With vdW-DF-cx, we obtain for WC-type VN a lowest zone-center optical phonon frequency (negative if imaginary) of 578.4 1/cm. With PET-OMat-S (machine-learned potential), we obtain for TiSiC2 (space group #186) a lowest zone-center optical phonon frequency (negative if imaginary) of 101.7 1/cm. Calculations on Ni3Ag3Sn2 (space group #25) with MACE-MPA-0 (machine-learned potential) yield a lowest zone-center optical phonon frequency (negative if imaginary) of 50.20 1/cm. With SevenNet-0 (machine-learned potential), we obtain for Fe2RuNi (space group R-3m) a lowest zone-center optical phonon frequency (negative if imaginary) of 32.28 1/cm. With r2SCAN, we obtain for BaSrTi2O6 (space group #8) a lowest zone-center optical phonon frequency (negative if imaginary) of 102.8 1/cm, an orientationally averaged electronic relative permittivity εr,∞ of 5.373 and a zero-frequency electronic refractive index (directional average) of 2.318. Experiment gives Ba0.5Sr0.5TiO3 (alloy, Pm-3m) an electronic permittivity of 5.72 (298 K, square of refractive index, film deposited at 40% OMR, refractive index squared) and a refractive index of 2.45 (film, at 470 nm, 298 K). With PBE+D3(BJ), we obtain for SnGeS2Se2 (space group #6) (+2.4% uniaxial strain along [001]) a lowest zone-center optical phonon frequency (negative if imaginary) of 72.33 1/cm. With PET-OMat-S (machine-learned potential), we obtain for CoGe3Ni2Si3 (space group #119) a lowest zone-center optical phonon frequency (negative if imaginary) of 85.45 1/cm. With MACE-MPA-0 (machine-learned potential), we obtain for Hf3NbO8 (space group #115) a lowest zone-center optical phonon frequency (negative if imaginary) of -39.98 1/cm.